Calculations on polar orthorhombic (Pca21) ZrO2 with Y on 3.12% of the cation sites and H on 1.56% of the anion sites (stress-free, one quasi-random Zr31YO63H cell) with LDA (remark: not checked against measurements) yield a B_VRH of 222 GPa and a Hill shear modulus, G_H of 107 GPa. Calculations on Ba,Ta-codoped polar orthorhombic ZrO₂ (Pca2₁) with 6.25% Ba and 12.5% Ta on the cation sites (stress-free, one quasi-random Zr26Ta4Ba2O64 cell) with PBEsol (remark: not checked against measurements) yield a B_VRH of 174 GPa and a Hill shear modulus, G_H of 89 GPa. Calculations on polar orthorhombic (Pca21) ZrO2 with Y on 6.25% of the cation sites and H on 3.12% of the anion sites (stress-free, one quasi-random Zr30Y2O62H2 cell) with r²SCAN (remark: not checked against measurements) yield a B_VRH of 200 GPa and a Hill shear modulus, G_H of 101 GPa. With HSE06, we obtain for polar orthorhombic (Pca21) Hf0.5Zr0.5O2 with Gd on 12.5% of the cation sites, Si on 6.25% of the cation sites and compensating vacancies on 3.12% of the O sites (stress-free, one quasi-random Hf13Zr13Gd4Si2O62 cell) (remark: not checked against measurements; the polar phase is strongly distorted; a more distorted form of the stress-free polar phase is lower) a B_VRH of 164 GPa and a Hill shear modulus, G_H of 83 GPa.